| Crystal | Space group | Functional | Result | lab value |
|---|---|---|---|---|
| niobium tin carbide MAX phase | - | HSE06+D3 | bulk modulus 205 GPa | bulk modulus 180 GPa (MAX phase) |
| C15 Ir<sub>2</sub>Sc | No. 227 | r2SCAN | cohesive energy 6.88 eV per atom | - |